{"formula": "Co5 Fe1 Pt2", "sg": "#123", "xc": "r²SCAN", "net magnetic moment [μB per atom]": 1.70}
{"formula": "Ag1 O2 Ra1", "sg": "#123", "xc": "r²SCAN", "net magnetic moment [μB per atom]": 0.00}
{"formula": "Fe1 K2 Se4 Zr1", "sg": "#10", "xc": "r²SCAN", "net magnetic moment [μB per atom]": 0.00}
{"formula": "C2 Gd6 O5", "sg": "#166", "xc": "r²SCAN", "remark": "the magnetic order is undecided", "net magnetic moment [μB per atom]": 0.00}
{"formula": "Na4 O4 Sn1", "sg": "#2", "xc": "GGA-PBE", "net magnetic moment [μB per atom]": 0.00}
{"formula": "Ba2 Sr1 Te4", "sg": "#12", "xc": "r2SCAN+rVV10", "net magnetic moment [μB per atom]": 0.00}
{"formula": "Ba2 O6 Re1 Yb1", "sg": "#225", "xc": "r²SCAN", "remark": "the magnetic order is undecided", "net magnetic moment [μB per atom]": 0.10}
{"formula": "Cu3 O2 Tl1", "sg": "#164", "xc": "r²SCAN", "net magnetic moment [μB per atom]": 0.00}
{"formula": "Ba3 C6 Mg2 O16", "sg": "#2", "xc": "PBE0", "net magnetic moment [μB per atom]": 0.00}
{"formula": "F4 Sn1", "sg": "#68", "xc": "r2SCAN+rVV10", "net magnetic moment [μB per atom]": 0.00}
{"formula": "Ba2 Cr1 Cu1 O6", "sg": "#3", "xc": "r2SCAN+U", "net magnetic moment [μB per atom]": 0.00}
{"formula": "Cs1 F6 Ni1", "sg": "#148", "xc": "r2SCAN+U", "net magnetic moment [μB per atom]": 0.12}
{"formula": "In1 La2 Te4", "sg": "#122", "xc": "r2SCAN+rVV10", "net magnetic moment [μB per atom]": 0.00}
{"formula": "Fe1 O6 Ru1 Sr2", "sg": "#12", "xc": "r²SCAN", "net magnetic moment [μB per atom]": 0.00}
{"formula": "Gd4CON2", "sg": "R-3m", "xc": "r²SCAN", "remark": "the magnetic order is undecided", "net magnetic moment [μB per atom]": 0.00}
{"formula": "Cs12 F2 S5", "sg": "#12", "xc": "GGA-PBE", "net magnetic moment [μB per atom]": 0.00}